When NaBaTl7 in P-6m2 is calculated with DFT (r2SCAN), the volume is 30.8 Å³ per atom.